FeCo, (110)-cut slab, ca. 10 Å thick, outermost iron exchanged for palladium by r²SCAN -> net magnetization 1.85 μ_B/atom
LiCoF4 [P21/c], (010) surface, 4.8 Å film by r2SCAN+rVV10 (remark: not the ground state) -> net magnetization 0.67 μ_B/atom